With HISS, we obtain for Sc2RuGeSi (C2/m) a density of states within about 0.2 eV of the Fermi level of 0.322 states/eV per atom. With HSE06, we obtain for neutral N_C in Hf4Ti2CN5 (P3m1, no. 156) (48 atoms per supercell) a density of states within about 0.4 eV of the Fermi level of 0.252 states/eV per atom. Calculations on a (110) film of V2Mo (about 11 Å thick, with Ge for the outermost V) with r2SCAN yield a density of states within about 0.2 eV of the Fermi level of 0.677 states/eV per atom. With WC, we obtain for the (100) surface of FePd3 (I4/mmm, no. 139) (7.7 Å thick layer) (remark: doubtful: it includes the strain energy of another functional's geometry) a surface energy of 1.99 J/m². Calculations on the (11-20) surface of RuCoNi2 (P-6m2, no. 187) (7.6 Å thick layer) with WC yield a net magnetic moment of 0.78 μB per atom. Calculations on Rh7Co2 (P-31m) with PBEsol (remark: not the ground state) yield a lowest optical phonon at the zone centre (negative if imaginary) of 107.1 cm⁻¹. Calculations on the (100) surface of SrMgHfPt2 (I-4m2, no. 119) (4.3 Å thick layer) with r2SCAN yield a work function of 3.05 eV. Calculations on Fe_Ga in SC16 GaAs (1 out of 16) with B1WC (remark: doubtful: the moment doesn't fit the electron count, so bands are partly filled on this k-mesh) yield a calculated gap between filled and empty levels of 0.000 eV, a net spin moment of the cell of 4.747 μB and a largest spin moment on one atom of 3.549 μB. Calculations on ScTaC2 (Pmmn, no. 59) with revTPSS yield a density of states within about 0.4 eV of the Fermi level of 0.162 states/eV per atom. Calculations on Br_At (site 1 of 4) in CdAt3 (C2, no. 5) (1 out of 24) with r2SCAN yield a substitution energy of -0.41 eV. Calculations on Pd substituting for Fe in FeIr3 (P4/mmm) (1 in 8) with r2SCAN yield a density of states within about 0.4 eV of the Fermi level of 0.953 states/eV per atom, a spin polarisation near the Fermi level of 4.07 % and a largest spin moment on one atom of 3.237 μB. With r2SCAN, we obtain for a thin (10-10)-oriented layer of Ti3Pd3Ge2Si (thickness t ≈ 11 Å (ordered-cell indices), Ta substitution at the outermost Ge sites) a calculated band gap of 0.00 eV. Calculations on CaAuZn2Ga (Fmm2, no. 42) with PET-MAD-S 1.6 (machine-learned potential) yield a bulk modulus of 72 GPa. With r2SCAN, we obtain for neutral V_O (next to 2 Ir) in Lu2Ir2O7 pyrochlore (44 atoms per supercell) a density of states within about 0.4 eV of the Fermi level of 0.469 states/eV per atom. Calculations on neutral Pt_Co in FeCo2PtNi4 (P4mm, no. 99) (32 atoms per supercell) with r2SCAN yield a density of states within about 0.4 eV of the Fermi level of 0.804 states/eV per atom, a spin polarisation near the Fermi level of -62.68 %, a net spin moment of the cell of 38.46 μB and a largest spin moment on one atom of 3.106 μB. Calculations on GeSi2 (I4_1/amd, no. 141) with r2SCAN+rVV10 yield a volume of 20.8 Å³ per atom. Calculations on the (110) surface of Ti2GaGe3 (Amm2, no. 38) (7.7 Å thick layer) with LDA yield a calculated band gap of 0.00 eV. With HSE06, we obtain for Sr_Ba (next to 2 Ga and 6 Pt) in Ba3Pt3Ga (P-1, no. 2) (1 out of 12) a density of states within about 0.4 eV of the Fermi level of 0.376 states/eV per atom. Calculations on Ag2Sn (I4/mmm, no. 139) with OFR2 yield a density of states within about 0.2 eV of the Fermi level of 0.335 states/eV per atom. With r2SCAN, we obtain for the (0001) surface of Y2Pt6Si (R-3m) (11.5 Å film) (remark: doubtful) a work function of 4.86 eV. With DD-RSH-CAM, we obtain for InGa2Al3P6 (P-4m2) a calculated widest gap near the Fermi level of 2.483 eV and a calculated gap between filled and empty levels of 2.483 eV. With PBEsol, we obtain for Mn4Co3Ni (P4/mmm, no. 123) a calculated band gap of 0.00 eV. Calculations on ZrPtIn5 (P4/mmm, no. 123) with mBEEF yield a density of states within about 0.4 eV of the Fermi level of 0.420 states/eV per atom. With rVV10, we obtain for a two-dimensional crystal of ZrF4 (Ccce, no. 68) (1L) an electron affinity of 4.49 eV. With PBEsol, we obtain for a thin (11-20)-oriented layer of Pt7Ni2 (approximately 7 Å thick, {211} in cubic notation, with gold replacing the outermost platinum) a density of states within about 0.2 eV of the Fermi level of 1.445 states/eV per atom, a spin polarisation near the Fermi level of -37.96 % and a largest spin moment on one atom of 0.838 μB. With PBEsol, we obtain for the (11-20) surface of Ag2Al7 (P-31m, no. 162) (5.1 Å thick layer) a surface energy of 0.95 J/m². Calculations on Cl substituting for F (site 2 of 4) in BaBr2F8 (I-4) (1 in 32) with PBEsol yield a substitution energy of 1.81 eV. With BEEF-vdW, we obtain for Be2Zn2TeS3 (Cm, no. 8) a volume of 19.5 Å³ per atom. Calculations on the (110) surface of Ag4CuZn5 (P4/mmm) (4.2 Å film) with r2SCAN yield a surface energy of 1.01 J/m². With HSE06, we obtain for In_Pd in K2PdF3Cl (Amm2, no. 38) (1 out of 4) a calculated widest gap near the Fermi level of 2.830 eV, a calculated gap between filled and empty levels of 2.830 eV, a net spin moment of the cell of 1 μB and a largest spin moment on one atom of 0.791 μB. With HSE06, we obtain for neutral V_Mg in Mg2WRh3 (P4/mmm, no. 123) (24 atoms per supercell) a density of states within about 0.4 eV of the Fermi level of 0.521 states/eV per atom. With LDA, we obtain for Sc5CuSe8 (F-43m, no. 216) (remark: doubtful: it includes the strain energy of another functional's geometry) a formation energy of -1.55 eV per atom.